Simulation summary

DFT-r2SCAN gives the (100) surface of MgNbRu2 (P4/mmm) (ending in half a plane of Ru over MgNb) a scalar surface stress ½ Tr f (positive if tensile) of 0.6 N/m.